First-principles data

When interstitial C at the (112)[1-10] symmetric tilt grain boundary in θ-CuAl2 (1.21 solute atoms per nm²) is calculated with r2SCAN (remark: not checked against measurements; may include another fault beside the boundary; a lower structure may exist), the segregation energy from the same sort of site in bulk CuAl2 (negative if bound) (most stable site) is -0.30 eV.